DFT results

CuI$_{2}$Li (I$\bar{4}$2d)
functional: PBEsol, on the structure from r2SCAN
electronic permittivity in PBEsol: 4.5

sodalite-type Al$_{6}$O$_{12}$Sr$_{4}$Te
functional: r2SCAN with independent particles and HSE06's gap, at long wavelengths
long-wave birefringence by independent particles: 0.000
long-wave refractive index by independent particles: 1.72